When Pd<sub>4</sub>SeS<sub>7</sub> [P3m1] is calculated with HSE03 (remark: doubtful: it includes the strain energy of another functional's geometry), the energy of mixing ΔE<sub>mix</sub> (reference states: PdSe<sub>2</sub> and PdS<sub>2</sub>, both in space group P-3m1) is 2.796 meV atom⁻¹.
We ran HSE06+D3(BJ) on PdSeS [P3m1] (remark: doubtful: it includes the strain energy of another functional's geometry) and found that its energy of mixing ΔE<sub>mix</sub> (reference states: PdSe<sub>2</sub> and PdS<sub>2</sub>, both in space group P-3m1) is 3.199 meV atom⁻¹.